- KNaRb2Se2 (P4mm): PBEsol Im(ñ) at 193 nm 0.950
- YAuO2 (R-3m): PBEsol Im(ñ) at 193 nm 1.094, zero-frequency electronic refractive index (directional average) 2.388, optical birefringence (extraordinary minus ordinary) -0.142
- LiSrBi (P63/mmc, hexagonal): PBEsol Im(ñ) at 193 nm 1.745
- LiSrSb (P63/mmc, hexagonal): PBEsol Im(ñ) at 193 nm 1.847